Computed values

crystal & system & theory & remark & result \\
\hline
bare Ru(0001) surface & Cl atom (bonded to 3 Ru of the surface) of the adsorbed product of the step TiCl4 → TiCl3* + Cl*, coverage 0.99 per nm² & RPBE ΔSCF on r2SCAN+rVV10 geometries & not checked against measurements; the product may have lower forms & ΔBE(Cl 2p3/2) vs. Cl bonded to Ti in TiCl4(g) (adsorbate-free surface work function Φ added) -2.07 eV \\
CH3-functionalized a-SiO2 with 4.1 Si-CH3 sites per nm² & Cl atom (in Cl3Hf; bonded to Hf; one of 3 alike) of reacted HfCl4 (split into Cl3Hf (on O) and Cl (on Si)), coverage 0.69 per nm² & HSE06 ΔSCF on r2SCAN+rVV10 geometries & not checked against measurements; one small patch, and a learned potential made the glass; other products may be lower & Cl 2p3/2 core-level shift (CLS) from the line of Cl bound to Hf in gas-phase HfCl4 -1.40 eV \\
bare Si(100), with buckled dimers (p(2×2)) & Cl atom (bonded to Si of the surface) of reacted ClF3 (split into Cl (on Si) and 3 × F (on Si)), coverage 0.85 per nm² & HSE06 ΔSCF on r2SCAN+rVV10 geometries & not checked against measurements; other products may be lower & Cl 2p3/2 XPS peak shift in binding energy, referenced to Cl with 3 bonded F neighbours in ClF3 vapour -9.23 eV \\
bare amorphous InGaZnO4 & Cl atom (in BCl2; bonded to B) of reacted BCl3 (split into BCl2 (on O and Zn) and Cl (on Ga)), coverage 0.86 per nm² & r2SCAN ΔSCF on r2SCAN+rVV10 geometries & not checked against measurements; one small patch, and a learned potential made the glass; other products may be lower & Cl 2p3/2 core-level shift (CLS) from the line of Cl bound to B in gas-phase BCl3 -0.97 eV; Cl 2p3/2 CLS in the initial-state approximation, relative to Cl bonded to B in isolated BCl3 molecules -0.01 eV; Cl 2p3/2 final-state shift (screening part only) vs. B-bonded Cl in BCl3(g) -0.96 eV \\
β-Si3N4(0001) (6.0 OH/nm², 6.0 NH/nm²) & Cl atom (bonded to Hf; accepting an H bond from N, accepting an H bond from O; one of 4 alike) of intact adsorbed HfCl4, coverage 0.67 per nm² & HSE06 ΔSCF on r2SCAN+rVV10 geometries & not checked against measurements; the surface is metastable, as it has a lower form; a bond of the surface opens & Cl 2p3/2 core-level shift (CLS) from the line of Cl bound to Hf in gas-phase HfCl4 -1.77 eV \\
bare Ir(111) surface & Cl atom (bonded to 3 Ir of the surface; one of 2 alike) of reacted Cl2 (split into 2 × Cl (on Ir)), coverage 0.98 per nm² & PBEsol ΔSCF on r2SCAN+rVV10 geometries & not checked against measurements; other products may be lower & ΔEB(Cl 2p3/2) vs. Cl bonded to Cl in Cl2(g), Φ of the adsorbate-free surface added -3.34 eV \\
bare RuAl(110) & Cl atom (bonded to Al and 2 Ru of the surface; one of 2 alike) of reacted SnCl4 (split into Cl2Sn (on Ru) and 2 × Cl (on Al and Ru)), coverage 1.00 per nm² & PBEsol ΔSCF on r2SCAN+rVV10 geometries & not checked against measurements; other products may be lower & ΔBE(Cl 2p3/2) vs. Cl bonded to Sn in SnCl4(g) (adsorbate-free surface work function Φ added) -2.49 eV \\
bare Mo(110) surface & Cl atom (in Cl4Ta; bonded to Ta, and to 2 Mo of the surface; one of 2 alike) of the adsorbed product of the step TaCl5 → TaCl4* + Cl*, coverage 0.89 per nm² & RPBE ΔSCF on r2SCAN+rVV10 geometries & not checked against measurements; the product may have lower forms & Cl 2p3/2 XPS chemical shift (work function of the adsorbate-free surface added) from the average of the chemically distinct Cl atoms bonded to Ta in gas-phase TaCl5 -2.17 eV \\
hydroxylated α-Al2O3(0001) surface with 15.3 bridging OH groups per nm² & Cl atom (in Cl2HHfO; bonded to Hf; accepting an H bond from O; Cl-Hf 2.43 Å) of the adsorbed product of the step O-HfCl3* + H2O → O-HfCl2(OH)* + HCl (earlier: HfCl4 binds at O-H and loses Cl as HCl), coverage 0.73 per nm² & r2SCAN ΔSCF on r2SCAN+rVV10 geometries & not checked against measurements; the product may have lower forms & Cl 2p3/2 core-level shift (CLS) from the line of Cl bound to Hf in gas-phase HfCl4 -3.09 eV; Cl 2p3/2 CLS in the initial-state approximation, relative to Cl bonded to Hf in isolated HfCl4 molecules -2.32 eV; Cl 2p3/2 final-state shift (screening part only) vs. Hf-bonded Cl in HfCl4(g) -0.77 eV \\
hydroxylated (-111) surface of monoclinic HfO2 with 2.3 terminal and 2.3 bridging OH groups per nm² & Cl atom (in Cl4Ta; bonded to Ta; one of 2 alike) of the adsorbed product of the step O-H* + TaCl5 → O-TaCl4* + HCl, coverage 0.76 per nm² & r2SCAN ΔSCF on r2SCAN+rVV10 geometries & not checked against measurements; the product may have lower forms & Cl 2p3/2 XPS chemical shift from gas-phase TaCl5 (reference averaged over its chemically distinct Cl atoms bonded to Ta) -2.34 eV; initial-state part of the Cl 2p3/2 shift (relative to Cl bonded to Ta in gaseous TaCl5, the mean over its unlike such atoms) -1.41 eV; final-state (screening) part of the Cl 2p3/2 shift (relative to Cl bonded to Ta in gaseous TaCl5, the mean over its unlike such atoms) -0.93 eV \\
bare W(110) surface & Cl atom (bonded to 3 W of the surface) of the adsorbed product of the step HfCl4 → HfCl3* + Cl*, coverage 0.88 per nm² & PBEsol ΔSCF on r2SCAN+rVV10 geometries & not checked against measurements; the product may have lower forms & ΔBE(Cl 2p3/2) vs. Cl bonded to Hf in HfCl4(g) (adsorbate-free surface work function Φ added) -1.54 eV \\